| crystal | space group | functional | result |
|---|---|---|---|
| orthorhombic Sr₂Cd₃O₅ | Immm, no. 71 | PBEsol | density 6.544 g/cc; average distance from each atom to its closest neighbor 2.267 Å; a 3.359 Å; b 4.483 Å; c-axis lattice parameter 19.97 Å; average distance from the Cd site to the atoms in its nearest-neighbour shell 2.229 Å |
| cubic HfRhP | F4̄3m, no. 216 | PBEsol | C44 76.23 GPa; ν_VRH 0.351; longitudinal sound velocity v_l (polycrystalline) 5.062 km s⁻¹; transverse sound velocity v_t of the polycrystalline aggregate 2.423 km s⁻¹; Debye temperature (elastic) 314.9 K |